Calculated properties

Q: What does r2SCAN+rVV10 give for a free-standing (110) film of 6 cation layers cut from tetragonal (P42/nmc) HfO2 (indexed on a 3.6 × 3.6 × 5.2 Å cell, with 1 HF taken up on each face per 26 Å² cell) (remark: not checked against measurements; it may have no barrier to the lower form; only metastable)?
A: The mean bond distance from surface F to its 2 nearest-neighbor cations is 2.11 Å, the avg. Bader charge of surface F (CN = 2) is -0.75 e, the mean bond distance from surface O to its 2 nearest-neighbor cations is 1.99 Å, the avg. Bader charge of surface O (CN = 2) is -1.23 e, the mean bond distance from surface O to its 3 nearest-neighbor cations is 2.16 Å and the avg. Bader charge of surface O (CN = 3) is -1.35 e.

Task: estimate the r2SCAN+rVV10 result for a Pca2_1 Hf0.5Zr0.5O2 (001) slab in vacuum (6 cation layers) (polar axis c, Hf and Zr in alternate planes, with 2 × (F⁻ added on the positive face and O replaced by F on the negative face) per 26 Å² cell, faces named by its polarization as cut) (remark: not checked against measurements; the film left that phase as it relaxed, and what it became depends on the search).
Answer: mean bond length of fluorine with 2 cation neighbours on the positively polarised face 2.14 Å, average Bader charge of 2-fold coordinated F on the positive polar surface -0.75 e, mean bond length of oxygen with 2 cation neighbours on the positively polarised face 1.96 Å, average Bader charge of 2-fold coordinated O on the positive polar surface -1.23 e, mean bond length of oxygen with 3 cation neighbours on the positively polarised face 2.10 Å and average Bader charge of 3-fold coordinated O on the positive polar surface -1.31 e

Task: estimate the r2SCAN+rVV10 result for a Pca2_1 ZrO2 (001) slab in vacuum (2 cation layers) (polar axis ∥ c, 2 (O → 2 F)/27 Å² on each face, +/− faces defined by as-cut P) (remark: not checked against measurements; the film left that phase as it relaxed, and what it became depends on the search).
Answer: mean bond length of fluorine with 2 cation neighbours on the positively polarised face 2.12 Å, average Bader charge of 2-fold coordinated F on the positive polar surface -0.75 e, mean bond length of oxygen with 3 cation neighbours on the positively polarised face 2.08 Å and average Bader charge of 3-fold coordinated O on the positive polar surface -1.29 e